triclinic AgB$_2$O$_{16}$S$_4$ (space group P$\bar{1}$) by r²SCAN → effective mass of electrons at an angle of 18° to [01$\bar{1}$] 8.3 m_0, effective mass of electrons at an angle of 12° to [111] 23 m_0
triclinic C$_{11}$H$_{18}$N$_2$Sn (space group P$\bar{1}$) by r2SCAN+rVV10 → effective mass of electrons at an angle of 16° to [101] 3.2 m_0, effective mass of electrons at an angle of 24° to [011] 5.2 m_0, conduction-band effective mass 26° off the bc-plane normal 11 m_0
Ni2V3W(PO4)6 (space group P1) by r2SCAN+U → m$_e$* at 8° from b 35 m_0
monoclinic Br$_5$LaSr (space group P2$_1$/m) by r2SCAN+rVV10 → electron effective mass along the b axis 5.4 m_0, m$_e$* at 3° from a 18 m_0
Li2PbOsCl8 (space group P-1) by r2SCAN+rVV10 → electron effective mass m$_e$* along the c direction 4.2 m_0, effective electron mass at 22° to the b* axis 44 m_0
orthorhombic CrMgN$_4$Sr$_2$ (space group Pmmn) by r²SCAN → electron effective mass along the a axis 0.89 m_0, electron effective mass along the b axis 0.92 m_0, electron effective mass m$_e$* along the c direction 4.5 m_0
tetragonal Br$_4$I$_2$Rb$_2$W (space group I4/mmm) by r2SCAN+U+rVV10 → effective mass of electrons in the (001) plane 1.1 m_0
monoclinic CsGaHO$_{10}$P$_3$ (space group C2) by r²SCAN → effective mass of electrons at an angle of 2° to [10$\bar{1}$] 0.46 m_0, electron effective mass along the b axis 0.52 m_0, electron effective mass at 24° from the normal to the ab plane 0.53 m_0
rhombohedral CaCdCl$_6$Li$_2$ (space group R3) by r²SCAN → effective mass of electrons in the (001) plane 0.74 m_0, electron effective mass m$_e$* along the c direction 0.73 m_0
triclinic Na$_2$LiP$_3$O$_9$·4H$_2$O (space group P$\bar{1}$) by r²SCAN → effective mass of electrons at an angle of 19° to [10$\bar{1}$] 0.55 m_0, m$_e$* at 8° from b 0.56 m_0, effective mass of electrons at an angle of 13° to [101] 0.58 m_0
orthorhombic BrCl$_3$PtRb$_2$ (space group Amm2) by r2SCAN+rVV10 → electron effective mass m$_e$* along the c direction 0.57 m_0, electron effective mass along the b axis 0.70 m_0, electron effective mass along the a axis 7.1 m_0
CsKZrCl6 (space group P-31c) by r2SCAN+rVV10 → effective mass of electrons in the (001) plane 21 m_0, electron effective mass m$_e$* along the c direction 14 m_0